Within vdW-DF, ordered Hf0.5Zr0.5STe in P-3m1 (remark: without LO-TO splitting) is found to have a highest zone-center phonon of 294 cm-1.

Within PET-OMAD-S+D3(BJ) (machine-learned potential), indium monosulfide (InS) in R-3m is found to have a lowest optical phonon at the zone centre (negative if imaginary) of 46.45 cm⁻¹.

In5N4P in R3m was studied in DFT-PBEsol, where its volume equals 17.2 Å³/atom.

Nb2W5 in R-3m ((0001) plane strained biaxially by +1%, remaining dimensions unchanged) was studied in PET-MAD-S 1.6 (machine-learned potential), where its energy relative to the unstrained cell equals 4.671 meV/atom and its mean in-plane stress, positive in tension equals 4.449 GPa.

Within DFT (LDA), ordered Ge0.4Sn0.6 in R3m is found to have a bulk modulus of 53 GPa.

CaAlF6 in Fm-3m (+1.5% [111] uniaxial strain, lateral dimensions fixed) was studied in DFT-HSE06, where its calculated band gap equals 0.00 eV.

CrPt5 in P4/mmm was studied in DFT (LDA), where its density of states within about 0.2 eV of the Fermi level equals 1.373 states/eV per atom, its spin polarisation near the Fermi level equals 5.75 % and its largest spin moment on one atom equals 0.663 μB.

CaNiF6 in R-3 ([1-100] axis strained uniaxially by +3%) was studied in r²SCAN+rVV10, where its volume equals 12.4 Å³/atom.

Within sX-LDA, CdNiC2O6 in R-3 (+1% biaxial strain parallel to (0001)) is found to have a calculated band gap of 5.27 eV.

NiV2O6 in C2/m was studied in DFT-HSE06, where its calculated band gap equals 2.98 eV.

Within DFT-r2SCAN, Cd4BeTe5 in R3m ([0001] axis strained uniaxially by +2%) is found to have a mean transverse strain of -0.607 %.

Co2SiGe2 in P-3m1 was studied in BLYP, where its volume equals 14.3 Å³/atom.